Q: What does PBEsol ΔSCF on r2SCAN+rVV10 geometries give for a C atom (bonded to 2 H and 2 C; one of 2 alike) of intact adsorbed (benzene)(1,3-cyclohexadiene)ruthenium on RuAl(110) (clean surface) (coverage 1.00 per nm²) (remark: its lab check passed, but had no case like this; partly dissociated, with a bond stretched by over 18%; at best metastable, as a reacted form is lower; the hole is probably overscreened in this small cell; a charge-transfer final state, so the main line may lie higher)?
A: The C 1s core-electron binding energy (CEBE) from E_F on a scale anchored to one measured line is 285.51 eV.

Q: What does PBEsol on r2SCAN geometries give for an extra Co atom in hydrogenated amorphous silicon carbide (SiC:H) with 42% H (mean over cells' lowest sites) (remark: not checked against measurements; the glass is a bond-switching model; this method may prefer other sites)?
A: The ε(+/0) − E_v is 0.37 eV.

Q: What does r2SCAN on r2SCAN+rVV10 geometries give for a surface Co atom (bonded to 9 Co, and to Hf of the adsorbate; 0.2 Å below the adsorbate-free surface's top heavy atom) beside intact adsorbed HfCl4 on bare Co(0001) slab (coverage 1.19 per nm²)?
A: The initial-state Bader charge of Co (no core hole) is -0.46 e, the Q_Bader of Co (final state, incl. core-hole charge) is -0.47 e, the m_spin at the Co site (ground state) is 1.34 Bohr magnetons and the site-resolved Co spin moment after core-hole creation is 0.23 Bohr magnetons.

Task: estimate the r2SCAN-D4/SMD//B3LYP-D4 result for Si-C bond breaking in the SiF3-CH(SiH3)2 model cluster for SiC or SiCO (etch species: OH⁻, solvent: water) (3 further explicit waters, etchant at 1 mol/L, associative path) (remark: this method missed its lab check).
Answer: G_rel of the reactant complex (RC) at 25 °C, with the infinitely separated reactants set to zero 30.2 kJ mol⁻¹, ΔG of the first intermediate (adduct) vs. separated reactants at 25 °C -59.0 kJ mol⁻¹, Gibbs energy of the second transition state relative to the separated reactants (Si-C breaks, 25 °C) 53.9 kJ/mol, relative Gibbs energy ΔG of INT2 (bond cleaved, incoming group bound to the central atom, 25 °C, separated reactants as zero) 26.8 kJ mol⁻¹ and ΔG of the product complex vs. separated reactants (25 °C) -142.8 kJ mol⁻¹

Q: What does PBE0-D3(BJ)//ωB97X-D3(BJ) give for the gas-phase reaction HfCpCl3 + SiH3NHSiH3 → Hf(N(SiH3)2)CpCl2 + HCl (second reactant: a molecular model of an imide bridge; surface modeled: silicon nitride) (remark: not checked against measurements)?
A: The ΔH_rxn at 298 K is 66.2 kJ mol⁻¹.

Q: What does r2SCAN give for a C_O-C_O pair in hafnium zirconate (Pc) (polar orthorhombic phase, Hf and Zr in alternate (001) planes, charge +2, on the O site with 2 Hf at 2.04 to 2.13 Å and 1 Zr at 2.17 Å and the O site with 2 Hf at 2.04 to 2.14 Å and 1 Zr at 2.17 Å) (remark: such values missed their lab check)?
A: The initial-state O 1s core-level shift ΔE_B with respect to the perfect crystal for the atom at 3.5 Å from the defect centre is 0.54 eV, the initial-state O 1s core-level shift ΔE_B with respect to the perfect crystal for the atom at 3.6 Å from the defect centre is 0.60 eV, the initial-state O 1s core-level shift ΔE_B with respect to the perfect crystal for the atom at 3.7 Å from the defect centre is 0.29 eV, the initial-state ΔE_B(O 1s), defective minus perfect crystal, for a single atom 3.9 Å from the defect centre (lower signed value of 2 site types there) is 0.34 eV, the initial-state ΔE_B(O 1s) w.r.t. perfect crystal (one atom at r = 3.9 Å from defect center, higher-valued of 2 site types at this r) is 0.62 eV and the initial-state O 1s core-level shift ΔE_B with respect to the perfect crystal for the atom at 4.6 Å from the defect centre is 0.50 eV.

Q: What does HSE06 on r2SCAN geometries give for InP (F-43m) (in tension along [110], other stresses relaxed) (remark: on a coarse k-mesh that may miss the band edges)?
A: The E_g at the highest stress reached with r2SCAN is 0.38 eV.

Q: What does LAK give for L12 ScPd3 (remark: not checked against measurements)?
A: The ballistic-limit conductance per cross-sectional area, current crossing the (001) plane is 0.514 ×10¹⁵ S/m², the ballistic-limit conductance per cross-sectional area, current crossing the (110) plane is 0.552 ×10¹⁵ S/m², the ballistic-limit conductance per cross-sectional area, current crossing the (111) plane is 0.583 ×10¹⁵ S/m² and the mean ballistic G/A, averaged over all planes is 0.553 ×10¹⁵ S/m².